DFT results

According to AMSET without the carriers' screening of phonons (r²SCAN's bands fitted to HSE06's, with spin-orbit coupling), MoTeS (P-3m1) has a mobility of electrons at 900 K by AMSET of 28 cm²/(V s), a mobility of electrons at 900 K by AMSET along the second-best axis of 33 cm²/(V s), a rate at which polar phonons scatter electrons in the pure crystal at 900 K of 28.1 per ps, a share of polar phonons in the pure crystal's scattering of electrons at 900 K of 61 %, a ratio of the best axis's peak power factor with electrons at 900 K by AMSET to the worst axis's at that doping of 4.6 and a conductivity with 10¹⁹ electrons per cm³ at 900 K by AMSET of 109 S/cm. According to AMSET without the carriers' screening of phonons (r²SCAN's bands fitted to HSE06's, with spin-orbit coupling), orthorhombic CuLuO3 (Pnma) has a mobility of electrons at 900 K by AMSET of 3 cm²/(V s), a peak power factor with electrons at 900 K by AMSET of 12.6 μW/(cm K²), a Seebeck coefficient with 10¹⁹ electrons per cm³ at 900 K by AMSET of -565 μV/K, a peak figure of merit with electrons at 900 K for an assumed lattice of 0.73, a mobility of electrons at 900 K by AMSET along the second-best axis of 2 cm²/(V s) and a rate at which polar phonons scatter electrons in the pure crystal at 900 K of 386.4 per ps. At the AMSET without the carriers' screening of phonons (r²SCAN's bands fitted to HSE06's, with spin-orbit coupling) level, tetragonal ordered MgSe0.5S0.5 (P-4m2) shows a mobility of electrons at 900 K by AMSET of 24 cm²/(V s), a peak power factor with electrons at 900 K by AMSET of 4.4 μW/(cm K²), a Seebeck coefficient with 10¹⁹ electrons per cm³ at 900 K by AMSET of -275 μV/K, a peak figure of merit with electrons at 900 K for an assumed lattice of 0.27, a mobility of electrons at 900 K by AMSET along the second-best axis of 24 cm²/(V s) and a rate at which polar phonons scatter electrons in the pure crystal at 900 K of 236.1 per ps. According to AMSET without the carriers' screening of phonons (r²SCAN's bands fitted to HSE06's, with spin-orbit coupling), trigonal N3ScY2 (P-3m1) has a mobility of electrons at 900 K by AMSET of 40 cm²/(V s), a peak power factor with electrons at 900 K by AMSET of 21.9 μW/(cm K²), a Seebeck coefficient with 10¹⁹ electrons per cm³ at 900 K by AMSET of -362 μV/K, a peak figure of merit with electrons at 900 K for an assumed lattice of 0.96, a mobility of electrons at 900 K by AMSET along the second-best axis of 40 cm²/(V s) and a rate at which polar phonons scatter electrons in the pure crystal at 900 K of 159.7 per ps.